DFT results

At the DFT-PBEsol level, a random distribution of Al on the Ru sublattice of Al<sub>3</sub>Ru<sub>2</sub> (I4/mmm) (15% of Ru sites, equivalent to 6.0 per 100 total lattice sites) shows a root mean square deviation (RMSD) of atomic positions from the lattice sites of 0.11 Å and a largest principal strain against the perfect crystal at equal volume (in any cell, uncertain by up to 2 points) of 0.6 %. According to DFT-PBEsol, a random distribution of O on the C sublattice of CW (P-6m2) (6% of C sites, equivalent to 2.9 per 100 total lattice sites) has a root mean square deviation (RMSD) of atomic positions from the lattice sites of 0.01 Å and a largest principal strain against the perfect crystal at equal volume (in any cell, uncertain by up to 2 points) of 0.1 %.